| compound | system | theory | remark | result |
|---|---|---|---|---|
| gaseous TaH2 | name: tantalum dihydride | ωB97M-V without VV10//ωB97X-D3(BJ) | a ground state's spin is unsure | molecular dipole moment 1.91 D |
| isolated system of one neutral potassium atom and one neutral hafnium atom | lowest state found, positive when the dipole vector (− to +) points toward Hf | scalar-relativistic r2SCAN | - | dipole moment at a separation of 0.3 Å -1.44 D; dipole moment at a separation of 0.35 Å -2.75 D; dipole moment at a separation of 0.4 Å -1.15 D; dipole moment at a separation of 0.45 Å -2.30 D; dipole moment at a separation of 0.5 Å -2.44 D; dipole moment at a separation of 0.6 Å -1.10 D |
| gaseous V(OMe)3 | name: trimethoxovanadium | ωB97M-V without VV10//ωB97X-D3(BJ) | - | molecular dipole moment 2.22 D |
| gaseous Ni(dmp)2 | dmp: 3-dimethylaminopropyl | PBE0-D3(BJ) | - | dipole moment μ 5.11 D; energy of the highest-lying occupied molecular orbital -4.61 eV; calculated HOMO/LUMO gap, ΔEH-L 4.25 eV; vibrational zero-point energy 886.9 kJ/mol; absolute entropy at 298 K (standard state) 502 J/(mol K); harmonic wavenumber of the strongest infrared band 3015 cm^-1 |
| gaseous LiI | name: lithium iodide | ωB97M-V without VV10//ωB97X-D3(BJ) | - | molecular dipole moment 7.29 D |
| an isolated pair of neutral Se and Au atoms | lowest electronic state found, positive if the Au end is positive | scalar-relativistic r2SCAN | - | dipole moment at a separation of 0.35 Å -2.86 D; dipole moment at a separation of 0.4 Å -2.51 D; dipole moment at a separation of 0.45 Å -2.17 D; dipole moment at a separation of 0.5 Å 0.38 D; dipole moment at a separation of 0.6 Å 2.80 D; dipole moment at a separation of 0.7 Å 2.93 D |
| gaseous Ba(EtCp)2 | - | PBE0-D3(BJ) | - | dipole moment μ 4.07 D; energy of the highest-lying occupied molecular orbital -5.57 eV; calculated HOMO/LUMO gap, ΔEH-L 4.69 eV; vibrational zero-point energy 729.4 kJ/mol; absolute entropy at 298 K (standard state) 536 J/(mol K); harmonic wavenumber of the strongest infrared band 761 cm^-1 |
| gaseous AlC14H33O4Si, the monomer of Al2(C12H27O4Si)2(Me)4 (C12H27O4Si has SMILES CC(C)(C)O[Si]([O-])(OC(C)(C)C)OC(C)(C)C) | from the crystal with space group Pnn2, 2 formula units per primitive cell | rev-vdW-DF2 | - | molecular dipole moment 3.70 D |
| gaseous V(NtBu)(NMe2)3 | - | PBE0-D3(BJ) | - | dipole moment μ 0.28 D; energy of the highest-lying occupied molecular orbital -5.79 eV; calculated HOMO/LUMO gap, ΔEH-L 4.82 eV; vibrational zero-point energy 978.7 kJ/mol; absolute entropy at 298 K (standard state) 633 J/(mol K); harmonic wavenumber of the strongest infrared band 999 cm^-1 |
| isolated system of one neutral selenium atom and one neutral krypton atom | lowest state found, positive when the dipole vector (− to +) points toward Kr | scalar-relativistic r2SCAN | - | dipole moment at a separation of 3.5 Å 0.30 D |
| gaseous Fe(OAc)3 | - | PBE0-D3(BJ) | - | dipole moment μ 0.16 D; energy of the highest-lying occupied molecular orbital -7.97 eV; calculated HOMO/LUMO gap, ΔEH-L 4.85 eV; vibrational zero-point energy 405.3 kJ/mol; absolute entropy at 298 K (standard state) 561 J/(mol K); harmonic wavenumber of the strongest infrared band 1534 cm^-1 |
| gaseous ZnMe(NHiPr) | - | PBE0-D3(BJ) | - | dipole moment μ 0.17 D; energy of the highest-lying occupied molecular orbital -5.96 eV; calculated HOMO/LUMO gap, ΔEH-L 5.61 eV; vibrational zero-point energy 380.9 kJ/mol; absolute entropy at 298 K (standard state) 412 J/(mol K); harmonic wavenumber of the strongest infrared band 1306 cm^-1 |